DFT results

| compound | case | method | remark | E − EV of amorphous InGaZn4O7 for the vertical +1 → 0 transition [eV] | relaxation energy after the vertical transition from charge +1 to 0 [eV] | ΔQ (+1/0) [amu^½ Å] |
|---|---|---|---|---|---|---|
| interstitial O near the interface of amorphous HfO2 on amorphous InGaZn4O7 | 0.3 Å into the amorphous HfO2 from interface 2, bonded to 1 O at charge +2, bonded to 1 Hf + 1 In + 1 Zn at charge -2 | HSE | one site in one model; includes a wider rearrangement of the stack; the defect moves or rebonds away from this site; not converged with the cell's size; its depth differs with its charge; this method missed its lab check; includes rebonding | 3.29 | 1.62 | 32.9 |